formula  space group  system  functional  remark  result
intermetallic TaRhAl2 (110) surface  P4/mmm  4.1 Å film  r²SCAN+SOC  -  work function φ 4.34 eV
H6Cu3NiO6Cl2  R-3m  -  r²SCAN+rVV10  -  largest on-site spin moment 1.700 Bohr magnetons
LuF3  Pm-3m  neutral F interstitial, 32-atom cell  r²SCAN0  doubtful  computed maximum gap around the Fermi energy 5.067 eV
intermetallic AgCu2 (110) surface  I4/mmm  7.7 Å film  r²SCAN  -  mean density of states in a window of roughly ±0.2 eV centred on E_F 0.321 states/eV per atom
intermetallic YCu4Zn2 (100) surface  I4/mmm  9.5 Å film  r²SCAN+SOC  -  computed E_g 0.00 eV
Ti3WCo2  P4/mmm  -  HSE06  -  mean density of states in a window of roughly ±0.4 eV centred on E_F 0.615 states/eV per atom
intermetallic FeCo4Ga3  R-3m  V_Fe^{0} center, 32-atom cell  PBEsol+DMFT  -  largest long-lived d-shell local moment in the paramagnetic state 2.541 Bohr magnetons; instantaneous d-shell moment (maximum over sites) 2.753 Bohr magnetons
Rb2MgCl2I2  I4/mmm  (100) surface, 7.6 Å film  HISS+SOC  -  ionisation energy 5.98 eV